- 4H-SiC [P63mc], P on Si's site next to interstitial C, 4H polytype, charge +1, spin 1, on the hexagonal site of Si, about Cs symmetry, nucleus: P with 4 C at 1.70 to 1.82 Å, part of the defect, 2.61 Å from the atom with the most spin: PBEsol on HSE06 geometries (remark: the isotropic part lacks core polarization; in a test radical the isotropic part was over 25% off the all-electron value) A_iso(³¹P) 182 MHz, anisotropic part of the ³¹P hyperfine tensor, (A∥ − a_iso)/2 9.30 MHz
- ferroelectric LiTaO3 [R3c], Al on Ta's site: DFT (r2SCAN) number of unpaired electrons in the +3 charge state 1, number of unpaired electrons in the +2 charge state 0.0, number of unpaired electrons in the +1 charge state 1, number of unpaired electrons in the 0 charge state 0.0, number of unpaired electrons in the -1 charge state 1, number of unpaired electrons in the -2 charge state 0.0
- B20 CoSi, at the r2SCAN equilibrium geometry: HSE06 + Boltzmann transport with a constant relaxation time (remark: the same calculation in r2SCAN missed its lab check on Hall coefficients for a constant mean free path; its Fermi surface is small, so slight doping could change this greatly; may not be converged) ordinary low-field Hall coefficient RH at 295 K (negative for electrons) -522 ×10⁻¹⁰ m³/C
- gas-phase reaction AlMeCl2 + HF → AlFCl2 + CH4: transition-state theory on r2SCAN-D4//PBE0-D3(BJ) (remark: not checked against measurements; the reactants first form a complex; the barrier from the reactants' complex may be much higher) base-10 logarithm of the per-molecule reaction rate in s⁻¹ at 200 °C and p(co-reactant) = 100 Pa 6.2, base-10 logarithm of the per-molecule reaction rate in s⁻¹ at 300 °C and p(co-reactant) = 100 Pa 5.6, base-10 logarithm of the per-molecule reaction rate in s⁻¹ at 400 °C and p(co-reactant) = 100 Pa 5.2
- La2O3 [P-3m1], A-type structure, in tension along [10-10], other stresses relaxed: DFT (r2SCAN) true tensile stress at 26.2% strain 11.5 GPa, true tensile stress at 27.5% strain 10.2 GPa
- amorphous HfO2 with 6.7×10¹⁴ OH/cm², reaction O-H* + Hf(MeCp)2Me(OMe) → O-Hf(MeCp)2Me* + MeOH (Hf(MeCp)2Me(OMe) = methoxo(methyl)bis(methylcyclopentadienyl)hafnium) at a full inhibitor layer of bis(dimethylamino)dimethylsilane (bound by SiMe2(NMe2)2 + H* → SiC4H12N* + C2H7N; 1.7 per nm²), supercell area of 1.19 nm²: r2SCAN+rVV10 (remark: not checked against measurements; a product has no bond to the surface, and might desorb; a surface atom is drawn up, over an unknown barrier; one patch of a glass that a learned potential made) reaction energy from the separated reactants to the adsorbed products 0.64 eV, reaction energy from the separated reactants to the separated products 1.72 eV
- GaAs [F-43m], Sb_As at the (110) APB, slid along the fault plane from the ideal geometry, net charge 0, vs. the equivalent bulk site: HSE06 on r2SCAN geometries (VASP) (remark: not checked against measurements; the reference site may not be converged) relative energy of the site adjacent to 1 As and 3 Ga atoms at a distance of 1.1 Å from the middle of the fault -0.200 eV, E_seg (3.0 Å from the fault midplane, coordinated by 4 Ga) 0.044 eV
- MgO, P_O center, N↑ − N↓ equivalent to 1 μB at q = +2 and 2 μB at q = +1: hybrid DFT (HSE06) (remark: one charge is never the lowest (negative U)) (+2/+1) charge transition level above the VBM 1.74 eV, (+2/+1) charge transition level below the CBM 4.80 eV